Simulation summary

| Formula | Symmetry | Theory | Result |
|---|---|---|---|
| Fe6O7F5 | C2 | HSE06 hybrid DFT | sizes of the largest moments within atomic spheres (Fe) 3.95 μB; sizes of the largest moments within atomic spheres (O) 0.11 μB; sizes of the largest moments within atomic spheres (F) 0.11 μB |
| Rb3Ag2CrF9 | P-3m1 | r²SCAN+U | resistivity times mean free path along worst axis 309 ×10⁻¹⁶ Ω m²; spin polarisation of current -100 % |
| C5H16Cl2MgO9P2 | P-1 | r²SCAN+rVV10 | elastic constant (C45) 0.0 GPa; elastic constant (C46) 0.9 GPa; elastic constant (C56) -0.9 GPa |
| LiPb2YTe4 | P2/m | r²SCAN shifted to the HSE06 gap + spin-orbit coupling | refractive index at long wavelengths 3.58; electronic permittivity 12.8; refractive index at 589 nm 4.25; birefringence at long wavelengths 0.130; birefringence at 589 nm 0.510; onset of direct absorption at 1 per μm 1.01 eV |
| Al5S8 | F-43m | r2SCAN meta-GGA | unscreened plasma energy of free electrons 1.46 eV; sunlight absorbed by an opaque piece 82 %; daylight through a 10 nm film 95 %; mean interband ε2 from 800 to 2500 nm 5.2 |
| NdAlGe2O7 | P2_1/c | r2SCAN meta-GGA | electron density of states mass 0.41 m_e; effective density of conduction states at 300 K 6.6e+18 per cm³; distance to the next conduction band 1.13 eV; hole mass 3.0 m_e; hole density of states mass 4.5 m_e; effective density of valence states at 300 K 2.4e+20 per cm³ |
| C18H12O14Yb2 | P-1 | r²SCAN+rVV10 | magnetic moment 0.00 μB per atom |
| Na3LiH4 | Cmmm | r²SCAN shifted to the HSE06 gap | refractive index at long wavelengths 1.69; electronic permittivity 2.87; refractive index at 589 nm 1.74; birefringence at long wavelengths 0.004; birefringence at 589 nm 0.005; Abbe number 19 |
| Rb2Ti3O7 | P2_1/m | r2SCAN meta-GGA | electron effective mass 4.70 electron masses |
| C8H9CoNO6 | P-1 | r²SCAN+rVV10 | magnetic moment 0.00 μB per atom |
| C8H8O3S | P2_1/c | r²SCAN + spin-orbit coupling | r2SCAN gap with the coupling 3.06 eV |
| Ti3Ir2Au | P4/mmm | r2SCAN meta-GGA | formation energy -0.77 eV per atom |